Within GGA-PBE, monoclinic ordered Sc0.4In0.2Al0.2Ga0.2N (space group Cm) (+3% biaxial strain in the (001) plane) is found to have an average electron effective mass of 0.56 m₀. rutile TiO2 was studied in LDA (remark: doubtful), where its average electron effective mass equals 0.84 m₀. Experimentally, TiO2 (anatase, I41/amd) has an electron mass of 1 m_e (smallest effective mass, slightly oxygen-deficient). Within rSCAN, Ag2CO3 (space group P21/m) (+3.6% shear strain between [100] and [010]) is found to have an average electron effective mass of 0.68 m₀. monoclinic GeTi2O6 (space group C2) was studied in MS2 (remark: doubtful), where its average electron effective mass equals 2.05 m₀. Within GGA-PBE, SnSi7C8 (space group R3m) (-1% uniaxial strain along [11-20]) (remark: doubtful: the gap is so narrow that the bands may be inverted) is found to have an average electron effective mass of 0.44 m₀. Within revTPSS, trigonal ordered Mg2Sn0.5Si0.5O4 (space group P3m1) (+1.5% uniaxial strain along [0001], other dimensions held) is found to have an average electron effective mass of 0.40 m₀. Within LDA, Sr2HfZrO6 (space group I4/m) (-1% biaxial strain in the (001) plane) is found to have an average electron effective mass of 0.66 m₀. alpha-cristobalite SiO2 (space group P41212) (at 3 GPa) was studied in PBE+D3(BJ)-ATM, where its average electron effective mass equals 0.49 m₀. In the lab, SiO2 (amorphous) shows an electron mass of 0.5 m_e (film, tunnelling effective mass, thermally grown thin oxide, Fowler-Nordheim tunnelling). Within PW91, trigonal ordered Ga0.25Al0.75N (space group P3m1) (+3% biaxial strain in the (0001) plane) is found to have an average electron effective mass of 0.24 m₀. monoclinic MgWO4 was studied in r²SCAN, where its average electron effective mass equals 2.26 m₀. Within GGA-PBEsol, orthorhombic Ge2CO6 (space group C222) is found to have an average electron effective mass of 0.49 m₀. Within r2SCAN+D3(BJ), monoclinic ordered WS1.25Se0.75 (space group Pm) (+1% biaxial strain in the (001) plane) is found to have an average electron effective mass of 0.45 m₀. orthorhombic Hf3SnO8 (space group Pmm2) (-2% uniaxial strain along [100]) was studied in GGA-PBEsol, where its average electron effective mass equals 0.44 m₀. Within GGA-PBEsol, rhombohedral ordered AlP0.5As0.5 (space group R3m) is found to have an average electron effective mass of 0.32 m₀. InAl4GaN6 (space group P3m1) (+3% biaxial strain in the (10-10) plane, other dimensions held) was studied in LDA, where its average electron effective mass equals 0.27 m₀. Within r2SCAN+D3(BJ), trigonal ordered W0.5Mo0.5SSe (space group P-3m1) (+1% uniaxial strain along [1-100]) (remark: doubtful) is found to have an average electron effective mass of 0.71 m₀.